At the HSE level, the Sr-Sc-Au-Ga compound SrScAu₂Ga₂ (P3̄m1) shows a V/N of 21.9 Å³/atom. According to r2SCAN-L, MoTaCN (Pmm2) has a N(E) within ~0.2 eV of E_F of 0.100 states/eV per atom. At the HSE06+D3(BJ) level, AlSeCl₇ (P1) (at p = 6 GPa) shows a theoretical minimum vertical band gap of 4.152 eV. At the HSE level, Sc2ZrGaC (P4/mmm) shows a V/N of 17.8 Å³/atom.